First-principles data

1. interstitial hydrogen in amorphous indium gallium oxide (In:Ga = 1:5): HISS + transition-state theory with r2SCAN prefactors (remark: a learned potential made the glass; the activation energy is too high, to judge by measurements) standard deviation across samples of the Arrhenius activation energy of defect diffusion, charge state +1, 100 to 400 °C 0.14 eV
2. interstitial hydrogen in amorphous indium tungsten oxide (In:W = 5:1): HISS + transition-state theory with r2SCAN prefactors (remark: a learned potential made the glass; the activation energy is too high, to judge by measurements on In-Ga-Zn oxides) standard deviation across samples of the Arrhenius activation energy of defect diffusion, charge state +1, 100 to 400 °C 0.24 eV
3. interstitial hydrogen in amorphous indium silicon oxide (In:Si = 5:1): r2SCAN + transition-state theory (remark: a learned potential made the glass; the activation energy is too high, to judge by measurements on In-Ga-Zn oxides) standard deviation across samples of the Arrhenius activation energy of defect diffusion, charge state +1, 100 to 400 °C 0.17 eV
4. interstitial H in amorphous In-Si-Zn oxide (In:Si:Zn = 3:1:2): HSE06 (relaxed in HSE06) + transition-state theory with r2SCAN prefactors (remark: a learned potential made the glass; the activation energy is too high, to judge by measurements on In-Ga-Zn oxides) standard deviation across samples of the Arrhenius activation energy of defect diffusion, charge state +1, 100 to 400 °C 0.09 eV